First-principles data

Y2ZnFe3 (R-3m, rhombohedral) | PBEsol | DOS within ~0.2 eV of E_F: 0.978 states/eV per atom | spin polarization near the Fermi level: -37.13 % | Hill shear modulus: 43.22 GPa | modulus of elasticity (Hill average): 114.3 GPa | elastic modulus C11: 176.9 GPa | elastic modulus C12: 78.04 GPa
Ag (Fm-3m), +2% uniaxial strain along [110] | SCC-DFTB (tight binding) | DOS within ~0.2 eV of E_F: 0.339 states/eV per atom | ⟨v_F⟩: 11.66 10⁵ m/s | strain-induced change in total energy: 1.070 meV/atom | uniaxial normal stress (compression negative): 0.911 GPa
MnCu2Ga (P4/mmm, tetragonal) | r2SCAN-L (remark: not the ground state) | DOS within ~0.2 eV of E_F: 0.654 states/eV per atom | ⟨v_F⟩: 4.343 10⁵ m/s | spin polarization near the Fermi level: -36.18 % | maximum local spin moment: 3.360 μ_B
LiBaN (P42/mmc, tetragonal) | PBEsol | DOS within ~0.2 eV of E_F: 0.102 states/eV per atom | Hill shear modulus: 18.37 GPa | modulus of elasticity (Hill average): 48.84 GPa | elastic modulus C11: 84.62 GPa | elastic modulus C12: 21.00 GPa | elastic modulus C13: 31.70 GPa
Sn2CGe (P63mc, hexagonal) | LDA | DOS within ~0.2 eV of E_F: 0.165 states/eV per atom
Ge3S2Se2Te2 (P3m1, trigonal), with the lattice vectors of Sn3S2Se2Te2 | rVV10 | DOS within ~0.2 eV of E_F: 0.740 states/eV per atom
Ti2WSi2 (P4/mbm, tetragonal) | LDA | DOS within ~0.2 eV of E_F: 0.402 states/eV per atom
TaSi2 (Fddd, orthorhombic), under +6.75% shear between [100] and [001] | SCAN | DOS within ~0.2 eV of E_F: 0.272 states/eV per atom
BaPdRhGe2 (I-4m2, tetragonal) | vdW-DF3-opt1 | DOS within ~0.2 eV of E_F: 0.668 states/eV per atom
Ga2SnTe4 (C2/m, monoclinic), with the lattice vectors of Ga2GeTe4 | r²SCAN (remark: doubtful: this method may have relaxed the cell to another structure than the given one) | DOS within ~0.2 eV of E_F: 0.319 states/eV per atom
Sc4S (R-3m), at 1 GPa | LDA (VWN) | DOS within ~0.2 eV of E_F: 1.396 states/eV per atom
Ta2Pt (I4/mmm) | HSE12s | DOS within ~0.2 eV of E_F: 0.824 states/eV per atom | ⟨v_F⟩: 4.412 10⁵ m/s